DFT results

When C14 TiZn2 is calculated with PBEsol, the theoretical density is 6.85 g cm⁻³, the signed distance to the hull of all other phases (positive above) is -9 meV per atom and the electronic DOS g(EF) is 0.59 per eV per atom.

We ran r2SCAN on P3Sc4Te [R-3m] and found that its theoretical density is 4.09 g cm⁻³, its signed distance to the hull of all other phases (positive above) is 17 meV per atom, its cohesion energy is 5.22 eV atom⁻¹ and its electronic DOS g(EF) is 0.18 per eV per atom.

We ran r2SCAN on AlCdCuTe3 [Cm] and found that its theoretical density is 5.44 g cm⁻³, its signed distance to the hull of all other phases (positive above) is 17 meV per atom and its cohesion energy is 3.02 eV atom⁻¹.

When GeI3Rb [Pm-3m] is calculated with r2SCAN, the theoretical density is 4.34 g cm⁻³, the signed distance to the hull of all other phases (positive above) is 37 meV per atom and the cohesion energy is 2.54 eV atom⁻¹.

We ran r2SCAN on GeRuSc [P-62m] and found that its theoretical density is 7.52 g cm⁻³, its signed distance to the hull of all other phases (positive above) is -119 meV per atom, its cohesion energy is 5.58 eV atom⁻¹ and its electronic DOS g(EF) is 0.28 per eV per atom.

When Cd2MgSe3 [Imm2] is calculated with r2SCAN, the theoretical density is 4.81 g cm⁻³, the signed distance to the hull of all other phases (positive above) is 3 meV per atom and the cohesion energy is 2.90 eV atom⁻¹.

When LiMn2O16P5 [Pc] is calculated with r2SCAN+U, the theoretical density is 2.87 g cm⁻³ and the signed distance to the hull of all other phases (positive above) is 7 meV per atom.

When half-Heusler CoSbTi is calculated with r2SCAN, the theoretical density is 7.57 g cm⁻³, the signed distance to the hull of all other phases (positive above) is -280 meV per atom and the cohesion energy is 4.64 eV atom⁻¹.